Calculated properties

DFT-HSE06 predicts that an O atom (bonded to 3 Si at 1.77 to 1.80 Å; 1.8 Å from the defect's centre; 0.1 Å into the amorphous SiO2 from the interface) at a Si dangling bond (backed by three O) (charge +1; 1.5 Å into the amorphous SiO2 from the interface) in a stack of Si(001) with an overlayer of SiO2 (model 2) (remark: one small model of the interface) has an IAO partial charge on O in the ground state of -0.84 e.
DFT-HSE06 predicts that an O atom (bonded to 2 Si at 1.61 to 1.69 Å with an angle of 134°; 3.5 Å from the defect's centre; 0.9 Å into the amorphous SiO2 from the Si/SiO2 interface at the channel's lower face) at a Si dangling bond (backed by three Si) (charge -1; 0.4 Å into the Si from the Si/SiO2 interface at the channel's lower face) in a stack of La-doped HfO2/SiO2 on Si(001) (remark: one small model of the interface) has an IAO partial charge on O in the ground state of -0.91 e.